First-principles data

crystal	space group	case	method	remark	surface energy [J/m2]
YPdBi2	P4/nmm	(100) surface, 9.2 Å film	PBEsol	-	0.87
(001) BaScAuTe3 surface	P2_1/m	9.6 Å thick film	r2SCAN	-	0.28
Ta3Mo4	R-3m	(0001) surface, 6.5 Å film	PBEsol	-	3.80
(110) Sc2RuPd surface	P4/mmm	9.1 Å thick film	rev-vdW-DF2	doubtful: it includes the strain energy of another functional's geometry	1.90